First-principles data

When a freestanding sheet of MgSnGe2O4 is calculated with MACE-MPA-0 (machine-learned potential) (remark: doubtful: the cell and its end members may not have kept one structure), the mixing enthalpy ΔH_mix with respect to MgSn3O4 and MgGe3O4 in the same 2D structure is -2.993 meV per atom.